orthorhombic perovskite CoNaF$_3$(100) slab, t$_{film}$ = 11.2 Å; HISS (remark: not the ground state); ionization energy 7.9 eV
MnPdCo6 in P-6m2; r2SCAN; net magnetic moment μ 1.9 μ_B/atom
Ca3Ag3As2Sb in P-62m; PBEsol; VRH shear modulus G 39.42 GPa; isotropic Young's modulus in the Voigt–Reuss–Hill (VRH) scheme 98.92 GPa; elastic stiffness constant C$_{11}$ 113.4 GPa; elastic stiffness constant C$_{12}$ 35.56 GPa; elastic stiffness constant C$_{13}$ 47.00 GPa; elastic stiffness constant C$_{33}$ 121.1 GPa
ZnPd$_9$Nb$_2$ in P4/mmm, tetragonal, neutral Zn-on-Nb antisite, 24 atoms per supercell, pure elements as reference; HSE06 (remark: doubtful: it includes the strain energy of another functional's geometry); formation enthalpy 0.0 eV
Cu$_4$Au$_4$Ge(001) slab in I4/mmm, tetragonal, t$_{film}$ = 5.7 Å; rev-vdW-DF2 (remark: doubtful: it includes the strain energy of another functional's geometry); surface energy 1.2 J/m²
ordered Cs$_{0.5}$Rb$_{1.5}$NaAs in P3m1, trigonal; HSE06; computed band gap E$_g$ 0.7 eV
Ca5Ge3 in I4/mcm, Pb substituting for Ge (8-fold site), 1 in 12; r2SCAN; substitutional energy -0.3 eV
MnAl2O4 spinel in Fd-3m; r2SCAN (remark: not the ground state); elastic Debye temperature θ$_D$ 700.1 K
ordered Rb$_{0.5}$Na$_{0.5}$PbSb$_{0.5}$As$_{0.5}$ in Cm, monoclinic; LDA; E$_f$ -0.3 eV atom⁻¹
K2Bi8Se13 in P-1, I substituting for Se (site 4 of 7), 1 in 26; LDA; computed width of the largest electronic gap close to E$_F$ 0.620 eV; computed occupied-unoccupied gap 0.000 eV [experiment: undoped K2Bi8Se13 (β, P21/m): optical gap = 0.54 eV (approximate value, optical)]
B2 AlPt; r2SCAN; average volume per atom 14 Å³/atom
CoRu$_3$Ca$_2$B$_4$ in P-4m2, tetragonal, C replacing B (next to 4 Ru), 1/16 substitution; HSE06; substitutional energy 0.9 eV